Computed values

According to DFT-r2SCAN, tetragonal La$_2$Cu$_3$Zn$_5$ in P$\bar{4}$m2, #115 has a width of hyperbolic range of 0.00 eV and a mean interband ε2 from 800 to 2500 nm of 48.

According to DFT-r2SCAN, γ-calcium metaphosphate has a formation energy of -2.7 eV/atom. Measurements on CaP2O6 (amorphous) find a formation enthalpy of -587 kcal/mol (298 K).

According to DFT-r2SCAN, Y3Ni4 in Immm has a colour CIELAB (L*) of 81, a colour CIELAB (a*) of 1, a colour CIELAB (b*) of 2 and a colour CIELAB (C*) of 2.

According to DFT-HSE06, triclinic Ag$_2$PdAuBr$_6$ in P1, #1 has a theoretical least direct gap of 1.15 eV and a theoretical band gap with spin-orbit coupling of 1.08 eV.

At the DFT-r2SCAN level, orthorhombic Tm$_2$Co$_2$Al in Immm, #71 shows an elastic constant (C11) of 149 GPa, an elastic constant (C12) of 75.8 GPa, an elastic constant (C13) of 80.2 GPa, an elastic constant (C22) of 179 GPa, an elastic constant (C23) of 51.8 GPa and an elastic constant (C33) of 113 GPa.

At the r2SCAN+rVV10 level, orthorhombic ScSbTe in Pnma, #62 shows an elastic constant (C11) of 118 GPa, an elastic constant (C12) of 54.8 GPa, an elastic constant (C13) of 44.7 GPa, an elastic constant (C22) of 115 GPa, an elastic constant (C23) of 41.3 GPa and an elastic constant (C33) of 108 GPa.

According to DFT-r2SCAN, hexagonal TaFe$_3$B$_2$ in P6/mmm, #191 has an absorption of a small sphere in water (400 to 700 nm) of 13 μm²/μm³ and an absorption of a small sphere in water (700 to 1350 nm) of 4.2 μm²/μm³.

According to r2SCAN+rVV10, monoclinic C$_4$H$_6$N$_6$O in Cc, #9 has a nearest neighbours (H–O) of 0.98 Å, a nearest neighbours (H–N) of 1.05 Å, a nearest neighbours (C–H) of 1.08 Å and a nearest neighbours (C–N) of 1.31 Å.

At the DFT-r2SCAN level, orthorhombic Pd$_6$CuSe$_2$ in Fmmm, #69 shows a resistivity times mean free path along worst axis of 32.6 ×10⁻¹⁶ Ω m².

At the r2SCAN+rVV10 level, monoclinic Sr$_2$GaSbAs in P2$_1$/m, #11 shows an electrons per atom (filled shells, Ga 4s) of 1.2, a band centre from the Fermi level (filled shells, Ga 4s) of -7.21 eV, an electrons per atom (filled shells, Ga 4p) of 2.4, an electrons per atom (filled shells, Sb 5s) of 1.6, a band centre from the Fermi level (filled shells, Sb 5s) of -9.56 eV and an electrons per atom (filled shells, Sb 5p) of 4.0.

According to r2SCAN+rVV10, C14H11Br2N3O2 in P-1 has a hole mass (at 3° from a) of 33 m_e.

According to DFT-r2SCAN, hexagonal Sc$_4$SiC$_2$S in P$\bar{6}$m2, #187 has a volume of 16 Å³/atom.

According to DFT-r2SCAN, cubic Mn$_5$GaS$_8$ in F$\bar{4}$3m, #216 has a volume of 19 Å³/atom.

According to DFT-r2SCAN, rhombohedral Fe$_2$ZnC in R3m, #160 has a net magnetic moment of 0.8 μB/atom.

At the DFT-r2SCAN level, tetragonal indium orthotantalate in I4$_1$md, #109 shows an electrons per atom (filled shells, In 5s) of 0.5, a band centre from the valence band top (filled shells, In 5s) of -5.16 eV, an electrons per atom (filled shells, In 5p) of 0.6, a band centre from the valence band top (filled shells, In 5p) of -3.44 eV, an electrons per atom (filled shells, Ta 5d) of 2.2 and a band centre from the valence band top (filled shells, Ta 5d) of -3.72 eV.

At the DFT-r2SCAN level, monoclinic Ag$_2$Mg(SeO$_3$)$_2$ in C2/m, #12 (remark: elastically unstable) shows an elastic constant (C11) of 140 GPa, an elastic constant (C12) of 40.2 GPa, an elastic constant (C13) of 74.2 GPa, an elastic constant (C22) of 165 GPa, an elastic constant (C23) of 38.9 GPa and an elastic constant (C33) of 111 GPa.